* Sr(NO2)2·H2O (space group P2_1): HSE computed minimum direct energy gap 4.20 eV, computed band-gap energy (incl. SOC) 4.20 eV
* KAgZrTe3 (space group P2_1/m): HSE computed minimum direct energy gap 0.66 eV, computed band-gap energy (incl. SOC) 0.42 eV, computed SOC-corrected minimum direct gap 0.51 eV